First-principles data

At the r²SCAN level, C_{i} migration in orthorhombic RhSi (Pnma) (at the top of the highest barrier on the 3D diffusion pathway, 2 Si and 2 Rh neighboring C) shows a lower vibrational energy ħω of C perpendicular to the migration path (host atoms fixed) of 58 meV and an upper local-mode energy ħω_⊥ of carbon transverse to the path (frozen host) of 114 meV.